DFT results

A neutral Si antisite on the Ge site (site 1 of 2) in SnGe₂Si₃N₈ (Pm) (42-atom supercell) was studied in DFT (PBE), where its mean outward shift of the defect site's first shell of neighbours equals -0.096 Å and its largest shift of a host atom equals 0.173 Å.